Computed values

Q: What does transition-state theory on rev-vdW-DF2//r2SCAN+rVV10 give for the reaction Si(OH)(OtBu)3 → C12H27O4Si* + H* (by O-H scission; Si(OH)(OtBu)3 = tris(tert-butoxy)(hydroxy)silane) at a full inhibitor layer of aniline (bound by aniline → C6H6N* + ½ H2; 1.9 per nm²), less one molecule per cell, on clean ruthenium (0001) surface (1.57 nm² supercell, gas pressure 10 Pa) (remark: not checked against measurements; an unconfirmed saddle; other bonds change too; with estimated vibrations)?
A: The lg(k_rev/s⁻¹), T = 250 °C is 12.0.

Q: What does transition-state theory on optB88-vdW//r2SCAN+rVV10 give for (tert-butylimido)tris(dimethylamido)tantalum adsorbed on a full inhibitor layer of aniline (bound by aniline → C6H6N* + ½ H2; 5.4 per nm²), less one molecule per cell, on bare Cu(111) (1.48 nm² cell) (remark: not checked against measurements; with estimated vibrations)?
A: The 150 °C rate constant for desorption as the intact molecule, as log10(k/s⁻¹) is 10.1 and the 250 °C rate constant for desorption as the intact molecule, as log10(k/s⁻¹) is 12.0.

Q: What does transition-state theory on r2SCAN+rVV10 give for the reaction Ru(C5H5)Et(CO)* + H2 → RuH(C5H5)(CO)* + C2H6 on AlN(0001), with NH2 on three in four of the top Al atoms and NH3 on the rest, carrying the product of RuCpEt(CO)2 → Ru(C5H5)Et(CO)* + CO (1.00 nm² supercell, gas pressure 10 Pa) (remark: not checked against measurements; a higher saddle may lie on the way; the polar slab has an unscreened field; the precursor's own reaction is doubtful)?
A: The log10 of the attempt frequency for reaction from the adsorbed state in s⁻¹ at 250 °C is 10.3.

Task: estimate the transition-state theory on r2SCAN+rVV10 result for (cyclopentadienyl)trimethoxohafnium adsorbed on a full inhibitor layer of aniline (bound by aniline + OH* → C6H6N* + H2O; 4.2 per nm²) on amorphous HfO2 surface bearing 6.7 OH groups per nm² (1.19 nm² supercell, gas pressure 10 Pa) (remark: not checked against measurements; one patch of a glass that a learned potential made; with estimated vibrations).
Answer: base-10 logarithm of the equilibrium fractional coverage of the intact adsorbate at 250 °C, without reactions -8.3

Task: estimate the optB88-vdW//r2SCAN+rVV10 result for (benzene)(1,3-cyclohexadiene)ruthenium adsorbed on β-phase Si3N4(0001) covered by 6.0 OH and 6.0 NH per nm² (slab cell with a surface area of 1.50 nm²) (remark: not checked against measurements; the slab has a lower form).
Answer: E_ads of the molecule (negative = bound) -0.86 eV

Task: estimate the optB88-vdW//r2SCAN+rVV10 result for Mo(CO)6 adsorbed on a full inhibitor layer of 2,2,6,6-tetramethyl-3,5-heptanedione (enol) (bound by Hthd → C11H19O2* + ½ H2; 1.7 per nm²), less one molecule per cell, on clean TiN(100) surface (slab cell with a surface area of 1.78 nm²) (remark: not checked against measurements; its electronic state is in doubt).
Answer: E_ads of the molecule (negative = bound) -1.45 eV

Task: estimate the transition-state theory on r2SCAN+rVV10 result for the reaction [C6H6N]* + MoCl5 → Cl* + [C6H6N]MoCl4 at a full inhibitor layer of aniline (bound by aniline → C6H6N* + H*; 4.5 per nm²) on bare C54-TiSi2(001) (1.57 nm² cell, gas at 10 Pa) (remark: not checked against measurements; from a constrained structure, not a true saddle; the adsorbed precursor is ionized, so this holds only at about one per cell; the slab has a lower form; with estimated vibrations).
Answer: log10 of the net rate per site in s⁻¹ at 250 °C, ignoring competing reactions -10.5, log10 of the net rate per site in s⁻¹ at 400 °C, ignoring competing reactions -8.7 and log10 of the net rate per site in s⁻¹ at 550 °C, ignoring competing reactions -7.5

Q: What does transition-state theory on optB88-vdW//r2SCAN+rVV10 give for the reaction [C8H18O3P]* + MoO2Cl2 → Cl* + [C8H18O3P]MoO2Cl* at a full inhibitor layer of octylphosphonic acid (bound by OctPO3H2 → PC8H18O3* + ½ H2; 5.9 per nm²) on clean molybdenum (110) surface (1.54 nm² supercell, gas pressure 10 Pa) (remark: not checked against measurements; a structure isn't fully relaxed; from a constrained structure, not a true saddle; its electronic state is in doubt; with estimated vibrations)?
A: The log10 of the forward rate constant from the adsorbed state (s⁻¹) at 400 °C is -26.2.

Q: What does transition-state theory on ωB97M-V//r2SCAN+rVV10 give for bis(hexafluoroacetylacetonato)copper adsorbed on a full inhibitor layer of (dimethylamino)trimethylsilane (bound by SiMe3(NMe2) + H* → SiC3H9* + C2H7N; 0.7 per nm²) on methylated a-SiO2 (SiOCH model) with 2.8 Si-CH3 and 1.4 OH per nm² (1.45 nm² supercell, gas pressure 10 Pa) (remark: not checked against measurements; crowded by its periodic images; one patch of a glass that a learned potential made; the slab may have a lower form; with estimated vibrations)?
A: The base-10 logarithm of the equilibrium fractional coverage of the intact adsorbate at 250 °C, without reactions is -5.1.

Task: estimate the ωB97M-V//r2SCAN+rVV10 result for the reaction Ru(tmm)(CO)3 → Ru(tmm)(CO)2* + CO (Ru(tmm)(CO)3 = tricarbonyl(trimethylenemethane)ruthenium) on (0001)-oriented hexagonal La2O3 with a hydroxyl-terminated surface carrying 10.0 OH sites per nm² (slab cell with a surface area of 1.20 nm²) (remark: r2SCAN+rVV10 missed its lab check on barriers; a lower path may exist; other bonds change too; the slab has a lower form; the surface has many forms, and lower ones may exist).
Answer: ETS relative to the separated reactants 0.80 eV

Task: estimate the transition-state theory on rev-vdW-DF2//r2SCAN+rVV10 result for H2 adsorbed on amorphous WO3 with 4.1 OH per nm² (a model of tungsten's native oxide), carrying the product of Mo(PhEt)2 → Mo(PhEt)* + PhEt (slab cell with a surface area of 1.46 nm²) (remark: not checked against measurements; one patch of a glass that a learned potential made; the precursor's own reaction is doubtful).
Answer: Arrhenius activation energy of molecular desorption at 250 °C 0.01 eV, 250 °C rate constant for desorption as the intact molecule, as log10(k/s⁻¹) 13.0, 350 °C rate constant for desorption as the intact molecule, as log10(k/s⁻¹) 13.0 and 450 °C rate constant for desorption as the intact molecule, as log10(k/s⁻¹) 13.0

Task: estimate the transition-state theory on r2SCAN+rVV10 (no better than guessing on published processes) result for the initial uptake of tricarbonyl(trimethylenemethane)ruthenium with no inhibitor on bare TiC(100) versus amorphous SiO2 with 4.1 OH per nm² (precursor at 10 Pa) (remark: this method missed its lab check on sticking probabilities; first steps on ideal surfaces, not a film's selectivity; one patch of a glass that a learned potential made; the limits are for a further step that takes 1 s or no time; the reference surface relaxed to a lower form; the slab has a lower form; this approach missed its lab check on selectivity; uptake on TiC(100) may be too low).
Answer: lower bound of log10 of the TiC(100)-to-SiO2 uptake-rate ratio at 250 °C 6.0, lower bound of log10 of the TiC(100)-to-SiO2 uptake-rate ratio at 350 °C 4.0, upper limit of the base-10 logarithm of the uptake rate on TiC(100) relative to SiO2 at 250 °C 8.8 and upper limit of the base-10 logarithm of the uptake rate on TiC(100) relative to SiO2 at 350 °C 9.9